Computed values

With HSE06 on r²SCAN geometries, we obtain for a Zn atom (bonded to 4 O and 1 H; to 5 O without the defect; 2.08 Å from the defect) at an O vacancy holding one H (charge -1; as H on metal; the missing O was bonded to 2 In, 1 Ga and 1 Zn; nearest metals Zn at 2.1 Å, Ga at 2.2 Å, In at 2.6 Å, Ga at 3.2 Å and In at 3.2 Å) in low-density a-InGaZnO$_4$ model with ρ = 4.75 g·cm⁻³ (remark: such values missed their lab check; a learned potential made the glass; it may ionize in a larger cell; metals trap two of the electrons, and in HSE06 such forms are almost never as stable as charge +1; includes a lasting rearrangement of the glass) a ⁶⁷Zn NMR quadrupolar coupling parameter C_Q of 17.9 MHz.